low-density a-InGaZnO4 (ρ = 5.53 g/cm³), H atom (neighbours Ga at 1.68 Å (which has 3 O), In at 1.92 Å (4 O); nearest O at 2.67 and 2.71 Å) at an O vacancy with one H 3.2 Å away (charge 0; as H on metal; the missing O was bonded to 3 In and 1 Ga; the metals nearest to the vacant site are In at 1.9 Å, Zn at 2.1 Å, In at 2.3 Å, Ga at 3.0 Å and Ga at 3.5 Å) by HSE06 on r2SCAN geometries (remark: not checked against measurements; a learned potential made the glass; this form is never the stable one in HSE06) -> one-third of the trace of the ¹H hyperfine tensor 6.5 MHz, weakest principal hyperfine coupling to the hydrogen-1 nucleus 5.2 MHz, intermediate-magnitude principal value of the ¹H hyperfine tensor 5.5 MHz, principal hyperfine parameter Aii of ¹H (largest in magnitude) 8.7 MHz
amorphous InGaZnO_x (In/Ga/Zn molar ratio 10/1/1), H atom (neighbours Ga at 1.56 Å (which has 3 O); nearest O at 2.81 and 2.85 Å) at an O vacancy holding one H (charge 0; as H on metal; the missing O was bonded to 2 In and 1 Ga; nearest metals In at 2.1 Å, Ga at 2.2 Å, In at 2.4 Å, Zn at 3.8 Å and In at 3.9 Å) by r²SCAN (remark: not checked against measurements; a learned potential made the glass; it may ionize in a larger cell; this form is never the stable one in HSE06) -> one-third of the trace of the ¹H hyperfine tensor 56.6 MHz, weakest principal hyperfine coupling to the hydrogen-1 nucleus 53.1 MHz, intermediate-magnitude principal value of the ¹H hyperfine tensor 54.3 MHz, principal hyperfine parameter Aii of ¹H (largest in magnitude) 62.2 MHz
amorphous In-Ga-Zn oxide (In:Ga:Zn = 4:2:3), H atom (neighbours Ga at 1.59 Å (which has 3 O); nearest O at 2.50 and 2.60 Å) at an O vacancy with one H 3.5 Å away (charge 0; as H on metal; the missing O was bonded to 1 In, 1 Ga and 2 Zn; the metals nearest to the vacant site are In at 1.7 Å, In at 2.2 Å, In at 2.3 Å, Zn at 2.9 Å and Ga at 3.4 Å) by LAK on r2SCAN geometries (remark: not checked against measurements; a learned potential made the glass; this form is never the stable one in HSE06) -> one-third of the trace of the ¹H hyperfine tensor 4.6 MHz, weakest principal hyperfine coupling to the hydrogen-1 nucleus 3.4 MHz, intermediate-magnitude principal value of the ¹H hyperfine tensor 4.0 MHz, principal hyperfine parameter Aii of ¹H (largest in magnitude) 6.5 MHz
a-GaZnO (Ga:Zn = 2:1), H atom (neighbours Ga at 1.63 Å (which has 3 O), Zn at 1.87 Å (3 O); nearest O at 2.77 and 2.81 Å) at an O vacancy holding one H (charge 0; as H on metal; the missing O was bonded to 2 Ga and 1 Zn; nearest metals Zn at 1.7 Å, Ga at 1.8 Å, Ga at 2.2 Å, Zn at 3.8 Å and Zn at 3.8 Å) by LAK on r2SCAN geometries (remark: not checked against measurements; a learned potential made the glass; the structure isn't a minimum in HSE06; it may ionize in a larger cell; this form is never the stable one in HSE06) -> one-third of the trace of the ¹H hyperfine tensor 34.9 MHz, weakest principal hyperfine coupling to the hydrogen-1 nucleus 31.5 MHz, intermediate-magnitude principal value of the ¹H hyperfine tensor 32.5 MHz, principal hyperfine parameter Aii of ¹H (largest in magnitude) 40.7 MHz
a-InGaO (In:Ga = 2:1), H atom (neighbours Ga at 1.60 Å (which has 3 O), Ga at 2.05 Å (4 O); nearest O at 2.52 and 2.68 Å) at an O vacancy holding one H (charge 0; as H on metal; the missing O was bonded to 2 In and 2 Ga; nearest metals Ga at 1.9 Å, Ga at 2.1 Å, In at 2.2 Å, In at 2.6 Å and Ga at 3.4 Å) by LAK on r2SCAN geometries (remark: not checked against measurements; a learned potential made the glass; the structure isn't a minimum in HSE06; it may ionize in a larger cell; this form is never the stable one in HSE06) -> one-third of the trace of the ¹H hyperfine tensor 25.3 MHz, weakest principal hyperfine coupling to the hydrogen-1 nucleus 17.7 MHz, intermediate-magnitude principal value of the ¹H hyperfine tensor 18.7 MHz, principal hyperfine parameter Aii of ¹H (largest in magnitude) 39.5 MHz
a-InZnO (In:Zn = 1:2), H atom (neighbours Zn at 1.64 Å (which has 3 O), Zn at 1.73 Å (3 O); nearest O at 2.58 and 2.68 Å) at an O vacancy with one H 3.9 Å away (charge 0; as H on metal; the missing O was bonded to 1 In and 3 Zn; the metals nearest to the vacant site are In at 1.9 Å, Zn at 1.9 Å, In at 2.4 Å, In at 2.6 Å and Zn at 3.2 Å) by HSE06 on r2SCAN geometries (remark: not checked against measurements; a learned potential made the glass; it may ionize in a larger cell; this form is never the stable one in HSE06) -> one-third of the trace of the ¹H hyperfine tensor 8.8 MHz, weakest principal hyperfine coupling to the hydrogen-1 nucleus 7.7 MHz, intermediate-magnitude principal value of the ¹H hyperfine tensor 7.9 MHz, principal hyperfine parameter Aii of ¹H (largest in magnitude) 10.7 MHz
amorphous InGaZnO_x (In/Ga/Zn molar ratio 1/2/1), H atom (neighbours Zn at 1.68 Å (which has 4 O), In at 2.02 Å (4 O); nearest O at 2.69 and 2.78 Å) at an O vacancy holding one H (charge 0; as H on metal; the missing O was bonded to 1 In, 1 Ga and 1 Zn; nearest metals Ga at 1.8 Å, Zn at 2.2 Å, In at 2.5 Å, Zn at 3.2 Å and Ga at 3.2 Å) by r²SCAN (remark: not checked against measurements; a learned potential made the glass; this form is never the stable one in HSE06) -> one-third of the trace of the ¹H hyperfine tensor 45.3 MHz, weakest principal hyperfine coupling to the hydrogen-1 nucleus 40.3 MHz, intermediate-magnitude principal value of the ¹H hyperfine tensor 41.0 MHz, principal hyperfine parameter Aii of ¹H (largest in magnitude) 54.5 MHz
amorphous In-Ga oxide (In:Ga = 1:2), H atom (neighbours Ga at 1.58 Å (which has 3 O); nearest O at 2.69 and 2.90 Å) at an O vacancy holding one H (charge 0; as H on metal; the missing O was bonded to 1 In and 2 Ga; nearest metals Ga at 1.7 Å, In at 2.1 Å, Ga at 2.4 Å, In at 3.0 Å and Ga at 3.6 Å) by HSE06 on r2SCAN geometries (remark: not checked against measurements; a learned potential made the glass; it may ionize in a larger cell; this form is never the stable one in HSE06) -> one-third of the trace of the ¹H hyperfine tensor 62.6 MHz, weakest principal hyperfine coupling to the hydrogen-1 nucleus 57.6 MHz, intermediate-magnitude principal value of the ¹H hyperfine tensor 59.9 MHz, principal hyperfine parameter Aii of ¹H (largest in magnitude) 70.3 MHz
a-InZnO (In:Zn = 2:1), H atom (neighbours In at 1.82 Å (which has 4 O), In at 2.01 Å (5 O); nearest O at 2.74 and 2.82 Å) at an O vacancy holding one H (charge 0; as H on metal; the missing O was bonded to 3 In; nearest metals In at 2.1 Å, In at 2.2 Å, In at 2.8 Å, In at 2.9 Å and In at 3.5 Å) by LAK on r2SCAN geometries (remark: not checked against measurements; a learned potential made the glass; the structure isn't a minimum in HSE06; this form is never the stable one in HSE06) -> one-third of the trace of the ¹H hyperfine tensor 31.3 MHz, weakest principal hyperfine coupling to the hydrogen-1 nucleus 28.5 MHz, intermediate-magnitude principal value of the ¹H hyperfine tensor 29.0 MHz, principal hyperfine parameter Aii of ¹H (largest in magnitude) 36.4 MHz
a-GaZnO (Ga:Zn = 1:1), H atom (neighbours Ga at 1.60 Å (which has 3 O), Ga at 2.02 Å (3 O); nearest O at 2.60 and 2.70 Å) at an O vacancy holding one H (charge 0; as H on metal; the missing O was bonded to 2 Ga and 2 Zn; nearest metals Ga at 1.7 Å, Ga at 1.9 Å, Zn at 2.2 Å, Zn at 2.4 Å and Zn at 3.5 Å) by r²SCAN (remark: not checked against measurements; a learned potential made the glass; this form is never the stable one in HSE06) -> one-third of the trace of the ¹H hyperfine tensor 74.8 MHz, weakest principal hyperfine coupling to the hydrogen-1 nucleus 68.2 MHz, intermediate-magnitude principal value of the ¹H hyperfine tensor 70.0 MHz, principal hyperfine parameter Aii of ¹H (largest in magnitude) 86.1 MHz
amorphous InGaZnO_x (In/Ga/Zn molar ratio 2/3/1), H atom (neighbours Ga at 1.63 Å (which has 4 O), Ga at 2.00 Å (5 O); nearest O at 2.41 and 2.53 Å) at an O vacancy with one H 4.0 Å away (charge 0; as H on metal; the missing O was bonded to 2 In and 2 Ga; the metals nearest to the vacant site are In at 1.7 Å, Zn at 1.8 Å, Ga at 2.2 Å, Ga at 3.2 Å and Ga at 3.6 Å) by LAK on r2SCAN geometries (remark: not checked against measurements; a learned potential made the glass; it may ionize in a larger cell; this form is never the stable one in HSE06) -> one-third of the trace of the ¹H hyperfine tensor 26.7 MHz, weakest principal hyperfine coupling to the hydrogen-1 nucleus 25.6 MHz, intermediate-magnitude principal value of the ¹H hyperfine tensor 26.0 MHz, principal hyperfine parameter Aii of ¹H (largest in magnitude) 28.5 MHz
Ga2O3 (amorphous), H atom (neighbours Ga at 1.67 Å (which has 3 O), Ga at 1.97 Å (4 O); nearest O at 2.50 and 2.51 Å) at an O vacancy holding one H (charge 0; as H on metal; the missing O was bonded to 3 Ga; nearest metals Ga at 1.5 Å, Ga at 1.7 Å, Ga at 2.7 Å, Ga at 2.8 Å and Ga at 3.4 Å) by LAK on r2SCAN geometries (remark: not checked against measurements; a learned potential made the glass; this form is never the stable one in HSE06) -> one-third of the trace of the ¹H hyperfine tensor 152 MHz, weakest principal hyperfine coupling to the hydrogen-1 nucleus 145 MHz, intermediate-magnitude principal value of the ¹H hyperfine tensor 147 MHz, principal hyperfine parameter Aii of ¹H (largest in magnitude) 164 MHz
a-GaZnO (Ga:Zn = 1:5), H atom (neighbours Zn at 1.62 Å (which has 3 O), Zn at 1.73 Å (3 O); nearest O at 2.55 and 2.76 Å) at an O vacancy holding one H (charge 0; as H on metal; the missing O was bonded to 4 Zn; nearest metals Zn at 1.8 Å, Zn at 1.9 Å, Zn at 2.1 Å, Zn at 2.4 Å and Zn at 3.6 Å) by HSE06 on r2SCAN geometries (remark: not checked against measurements; a learned potential made the glass; this form is never the stable one in HSE06) -> one-third of the trace of the ¹H hyperfine tensor 2.7 MHz, weakest principal hyperfine coupling to the hydrogen-1 nucleus 1.4 MHz, intermediate-magnitude principal value of the ¹H hyperfine tensor 2.1 MHz, principal hyperfine parameter Aii of ¹H (largest in magnitude) 4.6 MHz